Calculated properties

According to B2GP-PLYP-D3(BJ)//ωB97X-D3(BJ), Au–PF$_{3}$ bond cleavage in gas-phase Au(PF$_{3}$) (remark: not checked against measurements) has a bond dissociation energy at 0 K of 0.79 eV.

According to HSE06, Si-site Mn (Mn$_{Si}$) in 4H-carborundum (space group #186) (4H polytype, charge -1, spin 2, on the quasi-cubic site of Si, about Cs symmetry, nucleus: Si with 4 C at 1.87 to 1.90 Å, 3.05 Å from the atom with the most spin) (remark: the isotropic part lacks core polarization) has an isotropic ²⁹Si hyperfine coupling a of -5.85 MHz and an axial ²⁹Si hyperfine coupling b (A∥ = a + 2b) of -0.79 MHz.

At the RPBE ΔSCF on r2SCAN+rVV10 geometries level, an S atom (bonded to H and C, and to 2 Ru of the surface) of intact adsorbed EtSH on clean Ru(0001) surface (surface coverage 0.99 nm⁻²) (remark: not checked against measurements; at best metastable, as a reacted form is lower) shows a core-level S 2p3/2 binding-energy shift (relative to S bonded to H and C in gaseous EtSH, after adding the adsorbate-free surface's work function) of -0.26 eV.

At the PBEsol level, the SnS-type SnSe monolayer (under +2% uniaxial strain along the zigzag direction, armchair lattice constant fixed, relaxed from a polar initial structure) (remark: not checked against measurements; the polar form is unstable; another form is lower than the polar one) shows a lattice constant along the armchair axis of 4.236 Å, a lattice constant along the zigzag axis of 4.322 Å, a thickness between its outer atomic planes of 2.68 Å, a polar displacement of the metals along the armchair axis of 0.078 Å, an in-plane 2D polarization of 73 pC/m and an effective charge of a metal atom over its polar displacement of 5.3 e.

According to rev-vdW-DF2, B_Si in NbSi$_{2}$(10-12) (Si-terminated, top-plane site) (optimized geometry has B off its nominal site) (remark: this method missed its lab check on pure metals) has a substitution energy (B taken from gaseous BH3 minus 3/2 H2, Si returned to solid Si) of 0.17 eV and a segregation energy (from the like site 4.1 Å deep, negative if this site is favored) of -0.41 eV.

At the r2SCAN+rVV10 level, the reaction Br* + H* → HBr(g) (recombinative desorption) at the two atoms of one dimer (Si-Br and Si-H) on (001)-oriented Si with an otherwise Cl-saturated 2×1 surface reconstruction (2.36 nm² supercell) shows a zero-point correction to the reaction energy (to the separated products) of -0.09 eV.

At the RPA@PBEsol//r2SCAN+rVV10 level, SiH$_{4}$ adsorbed at the bare (110) facet of GaAs (0.74 intact molecules per nm²) (remark: not checked against measurements) shows an adsorption energy (negative if bound) of -0.23 eV.

According to rev-vdW-DF2//r2SCAN+rVV10, the removal of one surface atom as Al(g) on initially bare Al(111), after adsorbing 29.0 H per nm² (0.83 nm² cell) (remark: not checked against measurements; a rebuilt layer, which a real surface needn't reach; an upper bound) has a removal energy (at the easiest site found, with any ligands taken from the surface) of 3.18 eV.

At the ωB97M-V//ωB97X-D3(BJ) level, the gas-phase dissociation Y(EtCp)2⁻ → Y(EtCp)⁻ + EtCp (remark: not checked against measurements; spin-contaminated) shows a dissociation energy at 0 K of 4.05 eV.

According to LAK on r2SCAN geometries, an O atom (bonded to 1 Ga and 2 Zn; 3.08 Å from the defect) at an O vacancy (charge 0; the missing O was bonded to 1 In, 1 Ga and 2 Zn; nearest metals Ga at 1.5 Å, Zn at 1.5 Å, In at 2.2 Å, Zn at 2.5 Å and Zn at 3.6 Å) in a-InGaZnO$_{4}$ (cooling rate 3 K/ps) (remark: such values missed their lab check; a learned potential made the glass) has a quadrupole coupling C_Q of ¹⁷O of 3.84 MHz.

At the B2GP-PLYP-D3(BJ)//ωB97X-D3(BJ) level, the gas-phase dissociative electron attachment e⁻ + Rh(O)H2 → Rh(O)H + H⁻ (remark: not checked against measurements) shows a thermochemical threshold energy at 0 K of 1.62 eV.

At the LDA level, the polar Pca2₁ phase of Hf$_{0.5}$Zr$_{0.5}$O$_{2}$ with 12.5 cat.% Ce ((111) epitaxial film, +2% biaxial strain, alloy modeled by one Hf$_{14}$Zr$_{14}$Ce$_{4}$O$_{64}$ SQS) (remark: not checked against measurements) shows a mean static permittivity (at fixed strain) of 27.9, a static permittivity normal to the film (at fixed strain) of 26.4, a mean optical permittivity of 5.66, a static permittivity along the long axis a (at fixed strain) of 23.6, a static permittivity along b (at fixed strain) of 29.8 and a static permittivity along the polar axis c (at fixed strain) of 30.4.

According to r2SCAN + one-dimensional multiphonon theory with HSE06 coupling, O-site N (N$_{O}$) in m-hafnium dioxide (oxygen site having 4 hafnium neighbours, mean distance 2.20 Å, excess of spin-up over spin-down worth 1 μB at charge 0 and 0 μB at charge -1, charge 0 relaxed to a metastable form) (remark: one charge is never the lowest (negative U); the host also self-traps holes; from an extrapolated curve; other routes probably dominate; depends on where the coupling is taken; such values missed their lab check badly, and real capture can be far faster) has a direct multiphonon capture cross-section at 300 K (hole capture at charge -1) of 3.1e-15 cm².

According to LDA, a 5-layer stack of BN in Ab Bc Ca Bc Ab stacking (sites lettered from the bottom, anions in capitals) (remark: not checked against measurements) has a valence band maximum relative to the vacuum above of -6.137 eV and a conduction band minimum relative to the vacuum above of -2.151 eV.

According to RPBE ΔSCF on r2SCAN+rVV10 geometries, an F atom (bonded to B, and to Mo of the surface; one of 3 alike) of intact adsorbed BF3 on bare Mo(110) (coverage 0.89 per nm²) (remark: its lab check passed, but had no case like this) has a core-level F 1s binding energy (from the Fermi level, calibrated to one measured line) of 686.04 eV.

According to RPBE//rev-vdW-DF2, the reaction IrO(hfac)* → Ir(hfac)* + O* on Ir(111) (hfac: hexafluoroacetylacetonate) (remark: this method puts whole depositions too far uphill) has a reaction energy (each species adsorbed separately) of -1.52 eV.